{"compound": "tetragonal Au2Mg2Zn", "space_group": "P4/mbm", "method": "DFT-r2SCAN", "imaginary part of the dielectric constant due to interband transitions at 0.5 eV": 66, "imaginary part of the dielectric constant due to interband transitions at 0.75 eV": 72, "imaginary part of the dielectric constant due to interband transitions at 1 eV": 44, "imaginary part of the dielectric constant due to interband transitions at 1.25 eV": 25, "imaginary part of the dielectric constant due to interband transitions at 1.5 eV": 15, "imaginary part of the dielectric constant due to interband transitions at 2 eV": 7.1}
{"compound": "tetragonal Ge3Ir4Sr2Zn", "space_group": "P-4m2", "method": "DFT-r2SCAN", "imaginary part of the dielectric constant due to interband transitions at 3 eV": 10, "imaginary part of the dielectric constant due to interband transitions at 5 eV": 5.2}
{"compound": "EuAuIn4", "space_group": "Cmcm", "method": "DFT-r2SCAN", "imaginary part of the dielectric constant due to interband transitions at 3 eV": 12, "imaginary part of the dielectric constant due to interband transitions at 5 eV": 3.5}
{"compound": "orthorhombic Bi2F11Y", "space_group": "Ibam", "method": "DFT-r2SCAN", "imaginary part of the dielectric constant due to interband transitions at 3 eV": 0.64, "imaginary part of the dielectric constant due to interband transitions at 5 eV": 0.75}
{"compound": "tetragonal AgPt6Sn", "space_group": "P4/mmm", "method": "DFT-r2SCAN", "imaginary part of the dielectric constant due to interband transitions at 0.5 eV": 67, "imaginary part of the dielectric constant due to interband transitions at 0.75 eV": 55, "imaginary part of the dielectric constant due to interband transitions at 1 eV": 38, "imaginary part of the dielectric constant due to interband transitions at 1.25 eV": 32, "imaginary part of the dielectric constant due to interband transitions at 1.5 eV": 31, "imaginary part of the dielectric constant due to interband transitions at 2 eV": 26}
{"compound": "orthorhombic AgCu5Pd6", "space_group": "Cmmm", "method": "DFT-r2SCAN", "imaginary part of the dielectric constant due to interband transitions at 0.5 eV": 16, "imaginary part of the dielectric constant due to interband transitions at 0.75 eV": 25, "imaginary part of the dielectric constant due to interband transitions at 1 eV": 24, "imaginary part of the dielectric constant due to interband transitions at 1.25 eV": 24, "imaginary part of the dielectric constant due to interband transitions at 1.5 eV": 22, "imaginary part of the dielectric constant due to interband transitions at 2 eV": 15}
{"compound": "rhombohedral AlBaCuPt", "space_group": "R3m", "method": "DFT-r2SCAN", "imaginary part of the dielectric constant due to interband transitions at 0.5 eV": 38, "imaginary part of the dielectric constant due to interband transitions at 0.75 eV": 23, "imaginary part of the dielectric constant due to interband transitions at 1 eV": 21, "imaginary part of the dielectric constant due to interband transitions at 1.25 eV": 17, "imaginary part of the dielectric constant due to interband transitions at 1.5 eV": 13, "imaginary part of the dielectric constant due to interband transitions at 2 eV": 8.8}
{"compound": "ThIrAl", "space_group": "P-62m", "method": "DFT-r2SCAN", "imaginary part of the dielectric constant due to interband transitions at 3 eV": 16, "imaginary part of the dielectric constant due to interband transitions at 5 eV": 12}